DFT results

PET-MAD-S 1.6 (machine-learned potential) run on BaAg4Sb2 (R-3m, rhombohedral), neutral vacant Ag site (7-fold site), supercell size: 28 atoms, reference: pure elements finished: E_f = 0.40 eV